DD-PBE0 on HSE06 geometries run on α-quartz GeO2 (space group P3121), F on O's site next to Y on Ge's site, charge +1, spin 1/2, about C1 symmetry, nucleus: F with 1 Ge at 1.82 Å and 1 Y at 2.19 Å, part of the defect, 2.94 Å from the atom with the most spin finished: Fermi contact hyperfine constant for ¹⁹F = -4.65 MHz, anisotropic hf coupling A_aniso of ¹⁹F (A∥ = A_iso + 2A_aniso) = 2.20 MHz, integrated spin magnetization in the atom's Voronoi volume = -0.001 electrons
HSE06 run on baddeleyite (ZrO2), F at the O position next to Y at the Zr position, charge +1, spin 1/2, on the O site with 3 Zr at a mean 2.09 Å, about C1 symmetry, nucleus: F with 2 Zr at 2.13 to 2.29 Å and 1 Y at 2.23 Å, part of the defect, 2.82 Å from the atom with the most spin (remark: in a test radical the isotropic part was over 25% off the all-electron value) finished: Fermi contact hyperfine constant for ¹⁹F = 3.72 MHz, anisotropic hf coupling A_aniso of ¹⁹F (A∥ = A_iso + 2A_aniso) = 6.47 MHz